Simulation summary

formula, space group, system, functional, remark, result
tetragonal NiSiP2, P-4m2, -, r2SCAN meta-GGA, -, shear modulus 46.7 GPa; Young's modulus 124 GPa; Poisson ratio 0.32; density 3.70 g/cm³; hydrostatic bulk modulus 116 GPa; universal anisotropy index 0.47
Hg2Os2O7, Fd-3m, -, HSE06 hybrid DFT, -, calculated least direct gap 0.90 eV
orthorhombic Zr3Ta, Pmmn, -, r2SCAN meta-GGA, -, bulk modulus 109 GPa
ZnCoAl4O8, F-43m, -, r2SCAN+U, -, mean Bader charge (Zn) 1.33 e; mean Bader charge (Co) 1.37 e; mean Bader charge (Al) 2.58 e; mean Bader charge (O) -1.63 e
tetragonal Sr2PtCu3Sn4, P-4m2, -, r2SCAN meta-GGA, -, resistivity times mean free path along worst axis 35.3 ×10⁻¹⁶ Ω m²
La2Ga2Si, C2/m, -, r2SCAN meta-GGA, -, reflectance (450 nm) 45 %; reflectance (550 nm) 48 %; reflectance (633 nm) 50 %; reflectance (650 nm) 51 %
orthorhombic Sc2Zr3In3, Pmmm, -, r2SCAN meta-GGA, -, "electrons per atom (filled shells, In 5p) 2.4; band centre from the Fermi level (filled shells, In 5p) -2.47 eV"
orthorhombic YSc2RhPd2Sn3, Amm2, -, r2SCAN meta-GGA, -, formation energy -0.93 eV/atom
monoclinic C9H16O5S, P21, -, r2SCAN+SOC, -, valence spin splitting 0.00 meV; conduction spin splitting 0.00 meV
TaNb4Sn, C2/m, -, r2SCAN meta-GGA, -, nearest neighbours (Nb–Nb) 2.78 Å; nearest neighbours (Ta–Nb) 2.83 Å; nearest neighbours (Nb–Sn) 2.93 Å
Mg2Ir, I4/mmm, -, r2SCAN meta-GGA, "metallic, and in good metals electrons carry most of the heat", bulk over shear modulus 1.53; longitudinal sound speed 4.42 km/s; transverse sound speed 2.61 km/s; mean sound speed 2.89 km/s; Debye temperature 338 K; minimum lattice thermal conductivity 0.83 W/(m K)
tetragonal MoPt6Al, P4/mmm, -, r2SCAN meta-GGA, -, mean field temperature 358 K; Curie Weiss temperature 358 K; magnon bandwidth 233 meV
monoclinic Sr2CmMoO6, P21/c, -, r2SCAN+U, -, volume 14.4 Å³/atom
orthorhombic Lu2Mo3O12, -, -, r2SCAN meta-GGA, -, electron density of states mass 3.5 m_e; effective density of conduction states at 300 K 1.6e+20 per cm³; distance to the next conduction band 0.00 eV; hole mass 47 m_e; hole density of states mass 20 m_e; effective density of valence states at 300 K 2.2e+21 per cm³
orthorhombic ScCu3Si2, Immm, -, r2SCAN meta-GGA, -, plasma frequency 3.55 eV; rms Fermi velocity 4.96 ×10⁵ m/s; resistivity times mean free path 21.1 ×10⁻¹⁶ Ω m²; lowest plasma frequency 2.71 eV; highest plasma frequency 4.56 eV; resistivity times mean free path along best axis 13.3 ×10⁻¹⁶ Ω m²
monoclinic C17H8Br2O3, C2/c, -, r2SCAN+rVV10, -, formation energy -0.08 eV/atom
orthorhombic Ca2Co2Ir3B4, Fmmm, 193Ir Mössbauer spectrum, r2SCAN meta-GGA, -, mean isomer shift against Ir metal 0.14 mm/s
1T-SiTe2, P-3m1, -, r2SCAN+rVV10, -, interband ε2 (0.5 eV) 5.6; interband ε2 (0.75 eV) 7.2; interband ε2 (1 eV) 6.4; interband ε2 (1.25 eV) 6.3; interband ε2 (1.5 eV) 6.8; interband ε2 (2 eV) 11
monoclinic LaZn2Al3, C2/m, -, r2SCAN meta-GGA, -, width of hyperbolic range 0.00 eV; mean interband ε2 from 800 to 2500 nm 55
Zr3Pt2AuAl3, P-62m, -, r2SCAN meta-GGA, -, states at the Fermi level 0.45 per eV per atom
CaMgIn2, P4/mmm, -, r2SCAN meta-GGA, -, permittivity at 633 nm (ε1) -20; permittivity at 633 nm (ε2) 15
monoclinic PbTiO3, C2/m, -, r2SCAN+rVV10, -, hole mass (along b) 1.5 m_e; hole mass (at 11° from [10−1]) 3.2 m_e; hole mass (at 9° from [101]) 13 m_e
Mg5Pd6Al, Immm, -, r2SCAN meta-GGA, -, mean Bader charge (Mg) 1.59 e; mean Bader charge (Pd) -1.60 e; mean Bader charge (Al) 1.64 e
orthorhombic Nb12ZnAl3, Pmmm, -, r2SCAN meta-GGA, -, colour CIELAB (L*) 81; colour CIELAB (a*) 1; colour CIELAB (b*) 4; colour CIELAB (C*) 4
triclinic FeRhPt4, P-1, -, r2SCAN meta-GGA, -, magnetisation 0.83 T; spin polarisation at Fermi level -29 %
triclinic MnSnF4, P-1, -, r2SCAN+U shifted to the HSE06 gap, -, refractive index at 589 nm (at 54° from a) 1.74; refractive index at 589 nm (at 36° from a) 1.77; refractive index at 589 nm (at 4° from b) 1.81
trigonal SrPtV2O8, P-3m1, -, r2SCAN shifted to the HSE06 gap, -, refractive index at 589 nm (across c) 2.23; refractive index at 589 nm (along c) 2.19
orthorhombic POCl3, Pnma, -, r2SCAN+rVV10, -, mean Bader charge (P) 3.20 e; mean Bader charge (O) -1.45 e; mean Bader charge (Cl) -0.59 e
Sr3Sc2Bi4, C2/m, -, r2SCAN+rVV10, -, mean Bader basin volume (Sr) 22.3 Å³; mean Bader basin volume (Sc) 14.7 Å³; mean Bader basin volume (Bi) 55.0 Å³
triclinic K2CaV2O7, P-1, -, r2SCAN meta-GGA, -, elastic constant (C24) 3.3 GPa; elastic constant (C25) 0.5 GPa; elastic constant (C26) -14.6 GPa; elastic constant (C34) 7.1 GPa; elastic constant (C35) 1.9 GPa; elastic constant (C36) -1.5 GPa
orthorhombic Cu3O2(AsO4), Cmc21, -, r2SCAN meta-GGA, -, field gradient Vzz (As) -3.01 ×10²¹ V/m²; field gradient's asymmetry (As) 0.87; quadrupole coupling size (As) 22.6 MHz; highest NQR line (As) 12.7 MHz
triclinic CsKSiOSe2, P-1, -, r2SCAN+rVV10, -, electron mass (at 24° from the normal to the ac plane) 0.25 m_e; electron mass (at 20° from the normal to the bc plane) 0.48 m_e; electron mass (at 14° from [011]) 0.50 m_e